{"formula": "γ-Mo4O11(010) slab", "sg": "#62", "case": "outermost layer half a plane of O, subsurface Mo4O4", "xc": "r2SCAN", "work function φ [eV]": 5.97}
{"formula": "Ca2In9Ga", "sg": "P4/mmm", "case": "(100) surface, ending in Ca2In3Ga over 6 In", "xc": "r2SCAN", "work function φ [eV]": 3.30}